r2SCAN+rVV10 predicts that ZrReRuAl (F-43m) has a share of sunlight that a flat surface absorbs of 42 %, a plasmonic quality −ε1/ε2 at 633 nm of 0.00, a reflectance at 633 nm of 37 %, a transmittance of daylight through a film 10 nm thick of 28 %, a contrast of the reflectance between polarisations at 633 nm of 0 points and a mean ε2 of the transitions between bands from 800 to 2500 nm of 34.5.
r2SCAN+rVV10 predicts that Hg2O (P-3m1) has a share of sunlight that a flat surface absorbs of 54 %, a plasmonic quality −ε1/ε2 at 633 nm of 0.00, a reflectance at 633 nm of 40 %, a transmittance of daylight through a film 10 nm thick of 32 %, a contrast of the reflectance between polarisations at 633 nm of 3 points and a ratio of the second-greatest to the greatest of the three principal plasma energies of 1.